Formula  Symmetry  Method  Gap slope with pressure [meV/GPa]  Theoretical gap slope with log volume [eV]  Theoretical least direct gap slope with log volume [eV]  Hydrostatic bulk modulus [GPa]
O4SbSc  P21/c  r2SCAN  43.5  -8.38  -8.38  193